{"compound": "orthorhombic HfRuIrZn intermetallic", "space_group": "Pmmm, no. 47", "method": "r²SCAN", "total DOS at the Fermi energy calculated with SOC [per eV per atom]": 0.58, "cohesive energy per atom with spin-orbit coupling (SOC) [eV/atom]": 5.59}
{"compound": "FeTe2", "space_group": "C2/m", "method": "r²SCAN", "total DOS at the Fermi energy calculated with SOC [per eV per atom]": 0.50}
{"compound": "hexagonal YbNiAl intermetallic", "space_group": "P-62m, no. 189", "method": "r²SCAN", "total DOS at the Fermi energy calculated with SOC [per eV per atom]": 1.69}
{"compound": "tetragonal SrZn2InSn intermetallic", "space_group": "I4mm, no. 107", "method": "r²SCAN", "total DOS at the Fermi energy calculated with SOC [per eV per atom]": 0.22}
{"compound": "trigonal Y3Bi2S (yttrium bismuth sulfide)", "space_group": "P-3m1, no. 164", "method": "r2SCAN+rVV10", "total DOS at the Fermi energy calculated with SOC [per eV per atom]": 0.32}
{"compound": "tetragonal MgSn3Te4 (magnesium tin telluride)", "space_group": "P4/mmm, no. 123", "method": "r2SCAN+rVV10", "total DOS at the Fermi energy calculated with SOC [per eV per atom]": 0.005}
{"compound": "LuCuSn", "space_group": "P63mc", "method": "r²SCAN", "total DOS at the Fermi energy calculated with SOC [per eV per atom]": 0.12}
{"compound": "Sc4GaC2Sb", "space_group": "P-6m2", "method": "r²SCAN", "total DOS at the Fermi energy calculated with SOC [per eV per atom]": 0.22}
{"compound": "monoclinic Pt2SnGe2 (platinum tin germanide)", "space_group": "C2/m, no. 12", "method": "r²SCAN", "total DOS at the Fermi energy calculated with SOC [per eV per atom]": 0.37}
{"compound": "Sr2Ir3PtGa4", "space_group": "P-4m2", "method": "r²SCAN", "total DOS at the Fermi energy calculated with SOC [per eV per atom]": 0.38}
{"compound": "monoclinic Ba3Au3Ga intermetallic", "space_group": "C2/m, no. 12", "method": "r²SCAN", "total DOS at the Fermi energy calculated with SOC [per eV per atom]": 0.64}
{"compound": "Bi4I", "space_group": "C2/m", "method": "r2SCAN+rVV10", "total DOS at the Fermi energy calculated with SOC [per eV per atom]": 0.32}